Within DFT-PBEsol, AgAu2Y3 [P4/mmm] is found to have a B_0 of 88 GPa.